Computed values

PBEsol gives KNaH2SeS [No. 6] (remark: doubtful: it includes the strain energy of another functional's geometry) an alloy formation enthalpy from the Pm parent compounds KNaH2S2 and KNaH2Se2 of 2.935 meV atom⁻¹.